Computed values

Formula & System & Theory & Remark & NQCC C_Q for ¹⁷O [MHz] & EFG asymmetry parameter η \\
\hline
amorphous oxide of In and Ga in the atomic ratio 1:1 & O atom (bonded to 3 Ga; 2.87 Å from the defect) at an O vacancy holding one H (charge +1; as H on metal; the missing O was bonded to 2 In and 1 Ga; nearest metals Ga at 1.7 Å, In at 2.1 Å, In at 2.8 Å, Ga at 3.1 Å and Ga at 3.2 Å) & DFT (r2SCAN) & such values missed their lab check; a learned potential made the glass & 5.36 & 0.51 \\